In₆NSb₃As₂ in Cm
functional: HSE06
computed bandgap energy: 0.00 eV